DFT results

Task: estimate the LAK on r2SCAN geometries result for an O atom (bonded to 3 Ga; 2.56 Å from the defect) at an O vacancy holding two H (charge 0; as two H on metals; the missing O was bonded to 2 Ga and 2 Zn; nearest metals Zn at 1.8 Å, Ga at 2.0 Å, Ga at 2.1 Å, Zn at 2.3 Å and Ga at 3.3 Å) in non-crystalline Ga-Zn oxide of metal composition Ga:Zn = 5:1 (remark: such values missed their lab check; a learned potential made the glass).
Answer: ¹⁷O C_Q 5.60 MHz

Task: estimate the r2SCAN meta-GGA result for interstitial H in a non-crystalline In-Ga-Zn mixed oxide (In:Ga:Zn = 1:4:1 by moles of metal) (total charge -1, r(H–Ga)₁ = 1.60 Å, r(H–Ga)₂ = 1.66 Å, r(H···O) = 2.27 Å to the nearest O) (remark: a learned potential made the glass; this method's wavenumbers just missed their lab check).
Answer: frequency of the highest harmonic H mode 2068 cm^-1 and Bader charge of H -0.47 e